formula, space group, case, functional, remark, result
zincite (zinc oxide), -, "Li atom occupying a Zn lattice site adjacent to a Si atom occupying a Zn lattice site (Li_Zn–Si_Zn), charge +1, Cs symmetry, local vibrational mode: the highest of 8 found about its light atoms, mainly a stretch of O-Si", r2SCAN, further local modes may be missing, normalized kinetic energy distribution (KED) weight in the mode for a neighboring O atom 1.64 Å away from the defect's Si 0.50; fractional contribution of the defect's silicon atom to the kinetic energy of the mode 0.43; normalized kinetic energy distribution (KED) weight in the mode for a neighboring O atom 1.66 Å away from the defect's Si 0.04; tilt of the defect Si atom's oscillation direction away from the c-axis 11 degrees
molybdenite (molybdenum disulfide), "P63/mmc, hexagonal", "O atom occupying a S lattice site adjacent to a Se atom occupying a S lattice site (O_S–Se_S), 2H polytype, at the measured lattice, charge 0, C1 symmetry, local vibrational mode: the 2nd highest of 4", r2SCAN, may lie within the host's longitudinal optical band, fractional contribution of the defect's oxygen atom to the kinetic energy of the mode 0.87; greater of the fractional contributions to the mode kinetic energy from the 2 Mo neighbours 2.06 Å away from the O of the defect 0.04; lower of the kinetic energy distribution (KED) fractions for the 2 molybdenum atoms 2.06 Å from the defect's oxygen 0.04; kinetic energy fraction of the mode localized on a Mo neighbor at 2.07 Å from the defect O 0.02; tilt of the defect O atom's oscillation direction away from the c-axis 90 degrees